Simulation summary

Task: estimate the PET-OMat-S (machine-learned potential) result for TiPtNi₂ (P4/mmm) (remark: without LO-TO splitting).
Answer: highest Γ-point phonon frequency 232 1/cm

Task: estimate the rVV10 result for Pt₄S₃Se₃Te₂ (P3m1) (remark: without LO-TO splitting).
Answer: highest Γ-point phonon frequency 288 1/cm

Q: What does PET-OMat-S (machine-learned potential) give for PbCaS₂ (R3̄m) (remark: without LO-TO splitting)?
A: The highest Γ-point phonon frequency is 240 1/cm.

Task: estimate the EAM (force field) result for PtAu₅ (C2/m) (at a pressure of 4 GPa) (remark: without LO-TO splitting).
Answer: highest Γ-point phonon frequency 146 1/cm